Calculated properties

Task: estimate the r2SCAN+rVV10 result for WOF3 (space group Cmcm) (+0.8% biaxial strain in the (100) plane).
Answer: strain component in the direction normal to (100) -0.247 %